Calculated properties

| formula | space group | theory | remark | ΔH_mix relative to SnTe (Fm-3m) and SnS (Fm-3m) [meV atom⁻¹] |
|---|---|---|---|---|
| Sn4TeS3 | Pm-3m | r2SCAN | doubtful: the cell and its end members may not have kept one structure | 73.41 |